First-principles data

At the hybrid DFT (HSE06) level, Al2 As3 In2 N1 (space group P3m1) shows an E_f of -0.24 eV atom⁻¹.
At the LAK level, W7Ir (space group Pm-3) shows an E_f of 0.04 eV atom⁻¹.
According to DFT (PBEsol), MgRuZn (space group Imma) has an E_f of -0.08 eV atom⁻¹.
According to rMS-RPBEl, D1a WNi4 has an E_f of -0.09 eV atom⁻¹.
According to MACE-MPA-0 (machine-learned potential), Dy2 O2 Se1 (space group P-3m1) has an E_f of -3.24 eV atom⁻¹.
At the PET-OMat-S (machine-learned potential) level, Co1 Ru1 Sc1 Zr1 (space group F-43m) shows an E_f of -0.50 eV atom⁻¹.
At the LAK level, In6 O12 Sr4 Te1 (space group I-43m) (remark: doubtful: it includes the strain energy of another functional's geometry) shows an E_f of -2.14 eV atom⁻¹.
At the DFT (r2SCAN) level, S2 Sc2 Se1 (space group Pm) shows an E_f of -2.10 eV atom⁻¹.